Calculated properties

Within PBEsol, the band of the rock of NH2 bonded to Si (mixed with the Si-N stretch of NH2 bonded to Si; motion of the slab's own bonds; 8 modes per cell) at the reacting site before the step N-H* + HfCl4 → N-HfCl3* + HCl on α-cristobalite SiO2(101) with 4.9 NH2 per nm² (1.6 nm² cell) (remark: not checked against measurements; one of several forms of this termination) is found to have an IIR per cell (E ⊥ surface) of 96 km/mol.

The band of the rock of SiH2 bonded to C and Si (mixed with the motion of the slab's own bonds; one mode per cell) at the reacting site after the step SiH3CH3(g) → SiH2CH3* + H* (at the two atoms of one dimer (bare Si and bare Si)) on clean Si(001)-2×1 (2.4 nm² cell) was studied in PBEsol (remark: not checked against measurements; the product may have lower forms), where its IIR per cell (E ⊥ surface) equals 0.3 km/mol.

Within PBEsol, the band of the C-H stretch of CH bonded to three Si (one mode per cell) at the reacting site before the step H* + H* → H2(g) (at an atom of a step's edge and the lower terrace's nearest (C-H and Si-H); with very narrow terraces) on bilayer-stepped 4H-SiC(0001) surface covered with adsorbed hydrogen (lateral cell size 2.6 nm²) (remark: not checked against measurements) is found to have an IIR per cell (E ⊥ surface) of 0.0 km/mol.

Within rev-vdW-DF2, the band of the rock of CH3 bonded to Si (the 3rd highest in wavenumber of 3 such; 2 modes per cell) at the reacting site after the step N-H* + SiMe3Cl → N-SiMe2Cl* + CH4 on β-Si3N4(0001) with NH2 and NH coverages of 6.0 and 6.0 nm⁻² (lateral cell size 1.5 nm²) (remark: not checked against measurements; the product may have lower forms) is found to have an IIR per cell (E ⊥ surface) of 7.6 km/mol.

The band of the bend of OH bonded to two Al (the 3rd highest in wavenumber of 4 such; 2 modes per cell) at the reacting site before the step O-H* + O-MoF5* → (O)2MoF4* + HF (earlier: MoF6 binds at O-H and loses F as HF) on hydroxylated (0001) surface of α-Al2O3 at a bridging OH coverage of 15.3 nm⁻² (lateral cell size 1.4 nm²) was studied in PBEsol (remark: not checked against measurements; less sure, as it couples to atoms that were held; rough, from few k-points), where its in-plane IR intensity per cell (x + y) equals 570 km/mol.

The band of the Hf-Cl stretch of Cl bonded to Hf (one mode per cell) at the reacting site after the step N-H* + HfCl4 → N-HfCl3* + HCl on AlN(10-10), with one NH2 on each top Al and one H on each top N (0.9 nm² cell) was studied in HSE06-D3(BJ) (remark: not checked against measurements; the product may have lower forms; less sure, as it couples to atoms that were held), where its IIR per cell (E ⊥ surface) equals 30 km/mol.